Relaxed structures from a DFT study of Al on Hf's site next to interstitial H in HfZrO4 (Pc); polar orthorhombic phase, Hf and Zr in alternate (001) planes

They can include metastable forms, forms that only their symmetry keeps from distorting, and reference structures, such as a clean host or a free molecule. Many lattices were held, and may come from another functional. Learned potentials proposed many of the starting structures, and made any amorphous part.

A supercell with the defect (1 Al, 1 H, 23 Hf, 96 O and 24 Zr atoms, charge +1, net moment 1 μB), relaxed in HSE06:
145
Lattice="-5.2731 -10.1022 5.0861 -5.25 5.0511 -10.1482 5.2808 -5.0511 -10.1641" pbc="T T T"
Zr -0.081 -1.228 -17.709
O -1.398 -4.884 -16.494
O -1.389 0.177 -16.477
O -0.71 -2.209 -15.939
Hf -2.473 -6.223 -15.242
Hf 0.214 -3.881 -15.233
Hf -2.433 -1.177 -15.222
O -3.834 -5.231 -13.964
O -1.219 -4.843 -13.996
O -3.824 -0.164 -13.984
O -1.183 0.18 -13.959
O -1.944 -7.24 -13.457
O 0.726 -2.857 -13.472
O -4.556 -7.929 -13.425
O -4.564 -2.86 -13.436
O -1.934 -2.166 -13.416
Zr -0.215 -6.204 -12.764
Zr -2.775 -8.92 -12.67
Zr -5.415 -6.238 -12.68
Zr -2.797 -3.861 -12.683
Zr -0.136 -1.2 -12.695
Zr -2.78 1.185 -12.692
Zr 2.48 -3.919 -12.632
O 1.057 -5.142 -11.557
O -4.034 -10.276 -11.382
O -1.419 -9.931 -11.385
O -4.077 -5.225 -11.404
O -1.482 -4.903 -11.425
O -4.008 -0.219 -11.423
O -1.409 0.185 -11.401
O 3.768 -4.993 -11.325
H 1.597 -6.77 -11.208
O -3.347 -7.896 -10.882
O -0.662 -7.262 -10.902
O -5.989 -7.246 -10.87
O -3.362 -2.862 -10.867
O 1.908 -2.844 -10.887
O -5.983 -2.165 -10.871
O -0.714 -2.227 -10.896
O -3.409 2.21 -10.864
Hf 0.205 -3.906 -10.166
Hf -2.409 -1.214 -10.16
Hf -2.46 -11.301 -10.12
Hf -5.086 -8.918 -10.136
Hf 0.116 -8.928 -10.081
Hf -2.453 -6.233 -10.145
Hf -5.089 -3.87 -10.14
Hf -5.013 1.036 -10.1
Al 3.068 -6.138 -9.81
O 1.587 -5.253 -9.016
O -3.821 -10.267 -8.873
O -1.189 -9.939 -8.878
O -3.807 -5.227 -8.887
O -6.457 -4.88 -8.873
O -1.149 -4.906 -8.898
O 4.146 -4.932 -8.86
O -3.8 -0.214 -8.893
O -6.436 0.146 -8.862
O -1.176 0.156 -8.88
O -1.901 -7.263 -8.375
O -7.194 -2.198 -8.353
O -1.904 -2.203 -8.353
O -4.528 2.152 -8.357
O -1.93 -12.299 -8.338
O -4.555 -7.907 -8.349
O 0.718 -7.931 -8.346
O -7.196 -7.235 -8.343
O 3.38 -7.235 -8.338
O -4.559 -2.884 -8.331
O 0.723 -2.908 -8.347
Zr -0.161 -11.32 -7.6
Zr -2.796 -8.913 -7.59
Zr 2.497 -8.899 -7.6
Zr -5.424 -6.238 -7.596
Zr -0.127 -6.246 -7.622
Zr -8.052 -3.869 -7.59
Zr -2.777 -3.871 -7.604
Zr 2.502 -3.888 -7.637
Zr -5.415 -1.215 -7.571
Zr -0.127 -1.211 -7.608
Zr -2.755 1.173 -7.612
O 1.227 -5.23 -6.376
O -4.028 -0.185 -6.351
O -4.056 -10.281 -6.32
O 1.212 -10.29 -6.337
O -1.417 -9.933 -6.33
O -9.357 -5.25 -6.306
O -4.052 -5.232 -6.321
O -6.692 -4.873 -6.306
O -1.406 -4.872 -6.338
O -1.398 0.189 -6.322
O -0.737 -12.335 -5.815
O -3.367 -7.901 -5.798
O 1.905 -7.904 -5.801
O -6.014 -7.266 -5.802
O -0.729 -7.253 -5.817
O -8.635 -2.862 -5.802
O -3.353 -2.855 -5.788
O 1.905 -2.85 -5.815
O -5.993 -2.201 -5.772
O -0.718 -2.191 -5.8
O -3.358 2.21 -5.838
Hf 0.169 -13.986 -5.055
Hf -2.462 -11.284 -5.071
Hf -5.096 -8.931 -5.059
Hf 0.168 -8.934 -5.082
Hf -2.451 -6.233 -5.084
Hf 0.193 -3.864 -5.089
Hf -2.454 -1.171 -5.082
Hf -7.708 -6.234 -5.039
Hf -5.083 -3.874 -5.047
O -3.835 -0.185 -3.85
O -3.829 -10.288 -3.801
O -1.207 -9.922 -3.809
O -9.062 -5.237 -3.782
O -3.817 -5.231 -3.802
O -6.438 -4.878 -3.78
O -1.207 -4.858 -3.813
O -1.201 0.202 -3.794
O -1.922 -12.303 -3.293
O -4.564 -7.908 -3.27
O -7.165 -7.237 -3.263
O -1.929 -7.218 -3.278
O 0.693 -2.856 -3.271
O -1.902 -2.174 -3.28
O -4.529 -2.856 -3.243
Zr -2.753 -3.866 -2.595
Zr -0.169 -1.138 -2.573
Zr -2.797 -8.91 -2.535
Zr -5.407 -6.221 -2.491
Zr -0.159 -6.246 -2.549
O -4.047 -10.263 -1.248
O -1.436 -9.904 -1.247
O -4.033 -5.045 -1.235
O -1.406 -4.786 -1.232
O -3.388 -7.838 -0.75
O -5.985 -7.228 -0.7
O -3.143 -2.449 -0.665
O -0.673 -2.212 -0.621
Hf -2.46 -11.283 0.006
Hf -5.09 -8.912 0.005
Hf -2.455 -6.208 0.025
O -3.851 -10.28 1.274
O -3.827 -5.213 1.27
O -4.563 -7.924 1.799
